{"compound": "HfZrO4 (hafnium zirconate)", "space_group": "#7", "system": "Y atom occupying a Zr lattice site paired with a Ta atom occupying a Hf lattice site, polar orthorhombic phase, Hf and Zr in alternate (001) planes, charge +1, spin 1/2, about C1 symmetry, nucleus: Zr with 7 O at 1.98 to 2.32 Å, 3.1 Å from the atom with the most spin", "method": "DD-PBE0 on HSE06 geometries", "remark": "a lower, rearranged state exists; the isotropic part is numerically unsure by about 3 MHz; the isotropic part lacks core polarization", "⁹¹Zr isotropic hyperfine coupling constant [MHz]": 2.72}
{"compound": "monoclinic zirconium(IV) oxide", "space_group": "#14", "system": "Sc atom occupying a Zr lattice site paired with a N atom occupying an O lattice site, charge -1, spin 1/2, on the O site with 4 Zr at a mean 2.21 Å, about C1 symmetry, nucleus: Zr with 6 O at 2.09 to 2.25 Å and 1 N at 2.21 Å, 2.21 Å from the atom with the most spin", "method": "DD-PBE0 on HSE06 geometries", "remark": "this charge is never the stable one; the isotropic part is numerically unsure by about 3 MHz; the isotropic part lacks core polarization", "⁹¹Zr isotropic hyperfine coupling constant [MHz]": 10.2}